A dilute Cu solute in Ti3N2 [R-3c] was studied in r2SCAN, where its enthalpy of solution of Cu equals 2.51 eV, its heat of solution of copper at its solubility limit equals 2.54 eV, its lattice volume change per dissolved copper atom equals 12.5 Å³ and its solution enthalpy difference (at saturation minus from the element) equals 0.02 eV. Within r2SCAN, an isolated Cu solute atom in zirconium monogermanide (ZrGe) [No. 63] is found to have an enthalpy of solution of Cu of 0.04 eV, a heat of solution of copper at its solubility limit of 0.23 eV, a lattice volume change per dissolved copper atom of -1.8 Å³ and a solution enthalpy difference (at saturation minus from the element) of 0.19 eV. Within r2SCAN, an isolated Cu solute atom in Ti5Si [No. 155] is found to have an enthalpy of solution of Cu of -0.14 eV, a heat of solution of copper at its solubility limit of 0.21 eV, a lattice volume change per dissolved copper atom of 0.3 Å³ and a solution enthalpy difference (at saturation minus from the element) of 0.35 eV. Within r2SCAN, an isolated Cu solute atom in ordered Hf0.5Zr2.5N2 [No. 12] is found to have an enthalpy of solution of Cu of 1.78 eV, a heat of solution of copper at its solubility limit of 2.20 eV, a lattice volume change per dissolved copper atom of 11.4 Å³ and a solution enthalpy difference (at saturation minus from the element) of 0.42 eV. Within r2SCAN, an isolated Cu solute atom in Ta2Zr3N4 [No. 194] is found to have an enthalpy of solution of Cu of 1.79 eV, a heat of solution of copper at its solubility limit of 1.79 eV, a lattice volume change per dissolved copper atom of 0.0 Å³ and a solution enthalpy difference (at saturation minus from the element) of 0.00 eV. Within r2SCAN, an isolated Cu solute atom in W3B2C2 [No. 194] is found to have an enthalpy of solution of Cu of 3.65 eV, a heat of solution of copper at its solubility limit of 3.65 eV, a lattice volume change per dissolved copper atom of -1.6 Å³ and a solution enthalpy difference (at saturation minus from the element) of 0.00 eV. Within r2SCAN, an isolated Cu solute atom in VTa3N4 [No. 187] is found to have an enthalpy of solution of Cu of 2.32 eV, a heat of solution of copper at its solubility limit of 2.32 eV, a lattice volume change per dissolved copper atom of -1.9 Å³ and a solution enthalpy difference (at saturation minus from the element) of 0.00 eV. Within r2SCAN, a dilute Cu solute in W5Si3 [P4/nmm] is found to have an enthalpy of solution of Cu of 1.04 eV, a heat of solution of copper at its solubility limit of 1.04 eV and a lattice volume change per dissolved copper atom of -0.2 Å³. Within r2SCAN, an isolated Cu solute atom in Mo2W2Ta [No. 166] is found to have an enthalpy of solution of Cu of 1.50 eV, a heat of solution of copper at its solubility limit of 1.50 eV, a lattice volume change per dissolved copper atom of -4.7 Å³ and a solution enthalpy difference (at saturation minus from the element) of 0.00 eV. A dilute Cu solute in Hf2Zr2NbC4N [P63/mmc] was studied in r2SCAN, where its enthalpy of solution of Cu equals 2.61 eV, its heat of solution of copper at its solubility limit equals 2.61 eV, its lattice volume change per dissolved copper atom equals -0.8 Å³ and its solution enthalpy difference (at saturation minus from the element) equals 0.00 eV. An isolated Cu solute atom in diniobium carbide (Nb2C) [No. 58] was studied in r2SCAN, where its enthalpy of solution of Cu equals 2.63 eV, its heat of solution of copper at its solubility limit equals 2.63 eV, its lattice volume change per dissolved copper atom equals -3.4 Å³ and its solution enthalpy difference (at saturation minus from the element) equals 0.00 eV. An isolated Cu solute atom in Ti8N7 [No. 212] was studied in PBEsol, where its enthalpy of solution of Cu equals 2.91 eV, its heat of solution of copper at its solubility limit equals 2.91 eV, its lattice volume change per dissolved copper atom equals 0.0 Å³ and its solution enthalpy difference (at saturation minus from the element) equals 0.00 eV. An isolated Cu solute atom in Cr4V [No. 87] was studied in r2SCAN, where its enthalpy of solution of Cu equals 0.81 eV, its heat of solution of copper at its solubility limit equals 0.81 eV, its lattice volume change per dissolved copper atom equals 1.3 Å³ and its solution enthalpy difference (at saturation minus from the element) equals 0.00 eV. Within PBEsol, a dilute Cu solute in TiTa2N3 [P-62m] is found to have an enthalpy of solution of Cu of 1.40 eV, a heat of solution of copper at its solubility limit of 1.40 eV, a lattice volume change per dissolved copper atom of 1.4 Å³ and a solution enthalpy difference (at saturation minus from the element) of 0.00 eV. A dilute Cu solute in Heusler Co2ZrSn [Fm-3m] was studied in r2SCAN, where its enthalpy of solution of Cu equals 0.24 eV, its heat of solution of copper at its solubility limit equals 0.31 eV, its lattice volume change per dissolved copper atom equals 5.5 Å³ and its solution enthalpy difference (at saturation minus from the element) equals 0.07 eV. Within r2SCAN, a dilute Cu solute in Hf5ZrN4 [Pmmm] is found to have an enthalpy of solution of Cu of 2.20 eV, a heat of solution of copper at its solubility limit of 2.65 eV, a lattice volume change per dissolved copper atom of 13.6 Å³ and a solution enthalpy difference (at saturation minus from the element) of 0.45 eV.